First-principles data

r2SCAN predicts that Gd3ZrAs4 [Pm-3m] has a net magnetic moment μ of 0.00 μ_B/atom. r2SCAN gives Ag2 Ba1 F8 [I422] a V/N of 17.6 Å³ per atom. HSE06 predicts that CdZnO2 [P3m1] has a net magnetic moment μ of 0.00 μ_B/atom. r2SCAN+rVV10 gives TaOF3 [P-4] a crystal density of 6.47 g cm⁻³, an energy relative to the most stable decomposition products of 51 meV/atom and an atomisation energy per atom of 6.16 eV/atom. r2SCAN gives CsNaSiO3 [R3m] a formation enthalpy of -2.32 eV/atom. Measurements on Al3 Ni1 (Pnma) find a band gap of 0 eV (metallic, no gap). PBE predicts that Al3 Ni1 [Cmcm] has a theoretical band gap of 0.00 eV. r2SCAN+U gives F5 V2 [P-1] a largest site-resolved magnetic moment of 2.10 Bohr magnetons, a μ_0M_s of 0.69 T and an energy of the lowest non-ferromagnetic order relative to the ferromagnetic state of 2 meV per magnetic atom. HSE06 with spin-orbit coupling predicts that Pb1 Sb2 Te4 [R-3m] has a HSE06 direct–fundamental gap difference including SOC of 0.00 eV and a SOC-induced band gap narrowing (HSE06) of 0.48 eV.